Computed values

DD-PBE0 on HSE06 geometries gives a Tc interstitial defect in diamond cubic silicon (charge -1, spin 1, about Td symmetry, nucleus: Si with 4 Si at 2.35 to 2.36 Å, 5.93 Å from the atom with the most spin, mean of 12 alike) (remark: sensitive to the k-mesh) a Voronoi spin population of the atom of 0.011 electrons.